DFT results

compound  space group  system  functional  elastic strain energy [meV atom⁻¹]  half-trace of the in-plane stress tensor (compression negative) [GPa]
SnSiO4  I-4  +1% biaxial strain in the (110) plane  WC  0.304  0.408
AuNaCs2Cl6  I4/mmm  -1.2% biaxial strain in the (110) plane  PBE  1.250  -0.340